{"formula": "tetragonal ordered Cs1.5K0.5Po", "sg": "P-4m2, tetragonal", "xc": "r2SCAN", "electronic band gap at the r2SCAN level without SOC [eV]": 1.75}
{"formula": "K2MgGeTe4", "sg": "I-42m", "xc": "r2SCAN", "electronic band gap at the r2SCAN level without SOC [eV]": 0.94}
{"formula": "rhombohedral K2ZnGeF6", "sg": "R-3, rhombohedral", "xc": "r2SCAN", "electronic band gap at the r2SCAN level without SOC [eV]": 3.84}
{"formula": "monoclinic Sr2IrNbO6", "sg": "C2/m, monoclinic", "xc": "r2SCAN", "electronic band gap at the r2SCAN level without SOC [eV]": 1.59}
{"formula": "rhombohedral K2ThW3O12", "sg": "R-3m, rhombohedral", "xc": "r2SCAN", "electronic band gap at the r2SCAN level without SOC [eV]": 2.73}
{"formula": "monoclinic ordered ZrTe0.5Se1.5", "sg": "C2/m, monoclinic", "xc": "r2SCAN", "electronic band gap at the r2SCAN level without SOC [eV]": 0.11}
{"formula": "monoclinic BaWN3", "sg": "P21/c, monoclinic", "xc": "r2SCAN", "electronic band gap at the r2SCAN level without SOC [eV]": 1.74}
{"formula": "rhombohedral Cs3Zr7BCl20", "sg": "R-3c, rhombohedral", "xc": "r2SCAN", "electronic band gap at the r2SCAN level without SOC [eV]": 1.42}
{"formula": "cubic Co4SnS8", "sg": "F-43m, cubic", "xc": "r2SCAN", "electronic band gap at the r2SCAN level without SOC [eV]": 0.80}
{"formula": "AgCuZrSe3", "sg": "Cmcm", "xc": "r2SCAN", "electronic band gap at the r2SCAN level without SOC [eV]": 0.39}
{"formula": "cubic K2LaAtO6", "sg": "Fm-3m, cubic", "xc": "r2SCAN", "electronic band gap at the r2SCAN level without SOC [eV]": 1.38}
{"formula": "monoclinic Ag2In2SiS6", "sg": "Cc, monoclinic", "xc": "r2SCAN", "electronic band gap at the r2SCAN level without SOC [eV]": 1.45, "measured": "band gap 2.41 eV (monoclinic)"}
{"formula": "tetragonal K3Zn2HF6", "sg": "I4/mmm, tetragonal", "xc": "r2SCAN", "electronic band gap at the r2SCAN level without SOC [eV]": 3.84}
{"formula": "trigonal CsYSeS", "sg": "P-3m1, trigonal", "xc": "r2SCAN", "electronic band gap at the r2SCAN level without SOC [eV]": 2.11}
{"formula": "monoclinic C6H20N2O8P2", "sg": "P21/c, monoclinic", "xc": "r2SCAN", "electronic band gap at the r2SCAN level without SOC [eV]": 6.63}
{"formula": "rhombohedral InSbO3", "sg": "R-3, rhombohedral", "xc": "r2SCAN", "electronic band gap at the r2SCAN level without SOC [eV]": 3.51}
{"formula": "orthorhombic BaCa2ZnS4", "sg": "Cmcm, orthorhombic", "xc": "r2SCAN", "electronic band gap at the r2SCAN level without SOC [eV]": 2.48}
{"formula": "cubic Ca6GeO8", "sg": "Fm-3m, cubic", "xc": "r2SCAN", "electronic band gap at the r2SCAN level without SOC [eV]": 3.24}
{"formula": "CsCN3O6", "sg": "P21/c", "xc": "r2SCAN", "electronic band gap at the r2SCAN level without SOC [eV]": 2.56}
{"formula": "Ba2HCl3", "sg": "Ibam", "xc": "r2SCAN", "electronic band gap at the r2SCAN level without SOC [eV]": 4.53}
{"formula": "triclinic C14H13N3O2", "sg": "P-1, triclinic", "xc": "r2SCAN", "electronic band gap at the r2SCAN level without SOC [eV]": 3.30}
{"formula": "C12H13CdCl2N5", "sg": "P-1", "xc": "r2SCAN", "electronic band gap at the r2SCAN level without SOC [eV]": 3.19}
{"formula": "orthorhombic Ge3TeSe2", "sg": "Cmc21, orthorhombic", "xc": "r2SCAN", "electronic band gap at the r2SCAN level without SOC [eV]": 0.37}
{"formula": "tetragonal GaRhMoO6", "sg": "P42nm, tetragonal", "xc": "r2SCAN", "electronic band gap at the r2SCAN level without SOC [eV]": 0.41}
{"formula": "Na2Au2SeS", "sg": "Amm2", "xc": "r2SCAN", "electronic band gap at the r2SCAN level without SOC [eV]": 2.24}
{"formula": "Na2Ba2BiSb", "sg": "P-6m2", "xc": "r2SCAN", "electronic band gap at the r2SCAN level without SOC [eV]": 0.55}
{"formula": "K8Pd3H8", "sg": "C2/m", "xc": "r2SCAN", "electronic band gap at the r2SCAN level without SOC [eV]": 1.01}
{"formula": "tetragonal CaAl2Te4", "sg": "I422, tetragonal", "xc": "r2SCAN", "electronic band gap at the r2SCAN level without SOC [eV]": 1.76}
{"formula": "Ba2LaNbO6", "sg": "R-3", "xc": "r2SCAN", "electronic band gap at the r2SCAN level without SOC [eV]": 3.69}
{"formula": "pyrochlore Hg2Ta2O7", "xc": "r2SCAN", "electronic band gap at the r2SCAN level without SOC [eV]": 1.07, "measured": "band gap 1.8 eV"}
{"formula": "monoclinic AgN2HO6", "sg": "C2/c, monoclinic", "xc": "r2SCAN", "electronic band gap at the r2SCAN level without SOC [eV]": 3.05}
{"formula": "triclinic C22H24Cd2N6O14", "sg": "P-1, triclinic", "xc": "r2SCAN", "electronic band gap at the r2SCAN level without SOC [eV]": 3.27}